First-principles data

Q: What does PBEsol give for tetragonal Cu3SbTe4 (I-42m)?
A: The ΔEf is 0.0 eV atom⁻¹.

Q: What does r2SCAN-L give for tetragonal SrB2C2 (P4/mbm) (remark: doubtful: it includes the strain energy of another functional's geometry)?
A: The ΔEf is -0.4 eV atom⁻¹.

Q: What does WC give for ScAg3As2O8 (C2/m) (remark: doubtful: it includes the strain energy of another functional's geometry)?
A: The ΔEf is -1.2 eV atom⁻¹.

Task: estimate the r2SCAN result for tetragonal ZrPd3Hg4 (I4/mmm).
Answer: ΔEf -0.1 eV atom⁻¹

Q: What does PET-OMat-S (machine-learned potential) give for cubic NbMnIrAl (F-43m)?
A: The ΔEf is -0.5 eV atom⁻¹.

Q: What does PET-OMat-S (machine-learned potential) give for Ta3SiGe4 (P-43m)?
A: The ΔEf is 0.9 eV atom⁻¹.

Task: estimate the rMS-RPBEl result for monoclinic BiS2 (C2/m) (remark: doubtful: it includes the strain energy of another functional's geometry).
Answer: ΔEf -0.1 eV atom⁻¹

Task: estimate the PBEsol result for WRu2Zn (P4/mmm).
Answer: ΔEf -0.1 eV atom⁻¹

Task: estimate the r2SCAN+D4+SOC result for a freestanding sheet of monoclinic ordered InSbSe1.5Te1.5 (C2/m) (1 layer) (remark: doubtful: it includes the strain energy of another functional's geometry).
Answer: ΔEf -0.3 eV atom⁻¹

Task: estimate the HSE06 result for tetragonal NaAlPo2 (I4/mcm) (remark: doubtful: it includes the strain energy of another functional's geometry).
Answer: ΔEf -0.6 eV atom⁻¹

Task: estimate the TPSS result for tetragonal TaAsO5 (P4/n) (remark: doubtful: it includes the strain energy of another functional's geometry).
Answer: ΔEf -2.0 eV atom⁻¹

Task: estimate the HSE06 result for OsBiSe (P21/c).
Answer: ΔEf -0.1 eV atom⁻¹